{"compound": "Nb3Sb", "space_group": "Pm-3n", "method": "DFT-r2SCAN", "calculated density [g/cm³]": 9.046, "mean nearest-neighbour distance [Å]": 2.717, "cell parameter a [Å]": 5.278, "mean bond length at the Sb site for 12-fold coordination [Å]": 2.950, "observed": "density 9.126 g/cm³ (β-W), a = 5.264 Å (β-W)"}
{"compound": "LaN2Y", "space_group": "P4/nmm", "system": "4/4 superlattice", "method": "DFT-r2SCAN", "calculated density [g/cm³]": 6.345, "mean nearest-neighbour distance [Å]": 2.449, "cell parameter a [Å]": 3.600, "lattice parameter c [Å]": 20.67, "mean bond length at the La site for 6-fold coordination [Å]": 2.621, "mean bond length at the Y site for 6-fold coordination [Å]": 2.497}
{"compound": "MnO2SSeSr2Zn", "space_group": "P3m1", "system": "1/1 superlattice", "method": "DFT-r2SCAN", "calculated density [g/cm³]": 4.454, "mean nearest-neighbour distance [Å]": 2.185, "cell parameter a [Å]": 4.012, "lattice parameter c [Å]": 11.73, "mean bond length at the S site for 3-fold coordination [Å]": 2.475, "mean bond length at the Se site for 3-fold coordination [Å]": 2.505}
{"compound": "Ag4BaMg6Sr", "space_group": "Pmmm", "system": "1/1 superlattice", "method": "DFT-r2SCAN", "calculated density [g/cm³]": 4.490, "mean nearest-neighbour distance [Å]": 2.991, "cell parameter a [Å]": 4.619, "unit cell dimension b [Å]": 6.086, "lattice parameter c [Å]": 10.55, "mean bond length at the Sr site for 18-fold coordination [Å]": 3.690}
{"compound": "FeMoPt2", "space_group": "P4/mmm", "method": "DFT-PBEsol", "calculated density [g/cm³]": 15.90, "mean nearest-neighbour distance [Å]": 2.685, "cell parameter a [Å]": 2.707, "lattice parameter c [Å]": 7.727, "mean bond length at the Mo site for 12-fold coordination [Å]": 2.744}
{"compound": "CoRuCuAl2", "space_group": "Pmn21", "system": "2 + 2 superlattice", "method": "DFT-r2SCAN", "calculated density [g/cm³]": 7.410, "mean nearest-neighbour distance [Å]": 2.492, "cell parameter a [Å]": 2.925, "unit cell dimension b [Å]": 5.826, "lattice parameter c [Å]": 14.60, "mean bond length at the Ru site for 8-fold coordination [Å]": 2.564}
{"compound": "aluminum (Al)", "space_group": "Cmcm", "method": "DFT-r2SCAN", "calculated density [g/cm³]": 2.608, "mean nearest-neighbour distance [Å]": 2.745, "cell parameter a [Å]": 2.800, "unit cell dimension b [Å]": 8.585, "lattice parameter c [Å]": 2.859, "mean bond length at the Al site for 8-fold coordination [Å]": 2.783, "observed": "Al (phase not stated): density 2.7 g/cm³ (293 K, cubic)"}
{"compound": "Ti6ZnSn", "space_group": "P4/mmm", "system": "1 + 1 superlattice", "method": "DFT-r2SCAN", "calculated density [g/cm³]": 5.770, "mean nearest-neighbour distance [Å]": 2.847, "cell parameter a [Å]": 4.091, "lattice parameter c [Å]": 8.105, "mean bond length at the Sn site for 12-fold coordination [Å]": 2.916, "mean bond length at the Zn site for 12-fold coordination [Å]": 2.852}